Calculated properties

Compound, Symmetry, Case, Functional, Typical spacing from one antimony atom to the closest other antimony atom [angstrom], Typical dNN(Sb→Al) [angstrom], Typical dNN(Sb→Ni) [angstrom], Typical spacing from one aluminum atom to the closest other aluminum atom [angstrom], Typical dNN(Al→Ni) [angstrom], Typical spacing from one nickel atom to the closest other nickel atom [angstrom]
NiAl, Pm-3m, "randomly placed Sb atoms on Al sites, 2.8 per 100 lattice sites, or 6% of the Al sites", DFT (PBEsol), 4.50, 2.90, 2.54, 2.83, 2.46, 2.83